Computed values

At the LDA on r2SCAN+rVV10 geometries level, a free-standing (110) film of 8 cation layers cut from cubic (Fm-3m) HfO2 (with 3 H2O taken up on each face per 36 Å² cell) (remark: not checked against measurements) shows a polymorph energy of the bulk from which the slab was cut, measured from the monoclinic (P21/c) bulk of 166.0 meV per cation.
At the PBEsol on r2SCAN+rVV10 geometries level, an unsupported (011) nanosheet comprising 8 cationic layers of orthorhombic Pca21-Hf<sub>0.5</sub>Zr<sub>0.5</sub>O<sub>2</sub> (polarization along c, alternating Hf and Zr planes, 3 O per 37 Å² cell on each surface replaced by 2 F each) (remark: not checked against measurements) shows a polymorph energy of the bulk from which the slab was cut, measured from the monoclinic (P21/c) bulk of 55.2 meV per cation and an E<sub>vac</sub>(P+ face) − E<sub>vac</sub>(P− face) of -1.08 eV.
According to one-shot HSE06 on r2SCAN+rVV10 orbitals and geometries, an unsupported (100) nanosheet comprising 5 cationic layers of c-ZrO<sub>2</sub> (Fm-3m) (clean slab with symmetry constraints) (remark: not checked against measurements) has a polymorph energy of the bulk from which the slab was cut, measured from the monoclinic (P21/c) bulk of 174.4 meV per cation.